First-principles data

In5Ga3Al2Sb10 (Pm) / PET-OMAD-S (machine-learned potential) / Voigt–Reuss–Hill shear modulus: 22.83 GPa / Hill Young's modulus E_H: 58.41 GPa / max. Γ phonon freq. (computed cell): 307.7 1/cm / ΔH_mix relative to Ga4AlSb5 (Cm) and In4AlSb5 (Cm): 7.272 meV atom⁻¹ / ν_H: 0.279 / H_V (empirical estimate): 3.448 GPa